Simulation summary

Within r²SCAN+rVV10, KCmGeS4 in P2_1, monoclinic is found to have an energy above hull of 0.0 meV/atom, a cohesive energy of 4.48 eV/atom, a density of 4.56 g/cm³, a net moment of 0.00 μB per formula unit and a formation energy with spin-orbit coupling of -1.412 eV/atom.
Within r²SCAN+rVV10, La4Bi2N2Se in C2/m, monoclinic is found to have an elastic constant (C46) of -1.7 GPa.
MgAgAu2Zn in P21/m was studied in DFT (r2SCAN), where its states at the Fermi level equals 0.24 per eV per atom.
Pt3AgB in R-3m, rhombohedral was studied in DFT (r2SCAN), where its nearest neighbours (Pt–B) equals 2.16 Å and its nearest neighbours (Ag–Ag) equals 2.81 Å.